DFT results

Gd2Si2O7 in P21/c, (010) surface, 11.0 Å film | HISS | maximum local spin moment: 6.923 μB
NpSe3 in P21/m, sheet, 1 layer | HSEsol | maximum local spin moment: 3.093 μB
Ta2VO6 in P42/mnm | OFR2 (remark: not the ground state) | maximum local spin moment: 2.355 μB
KFeCl4 in P21/c, (001) surface, 9.7 Å film | DFT (r2SCAN) | maximum local spin moment: 3.900 μB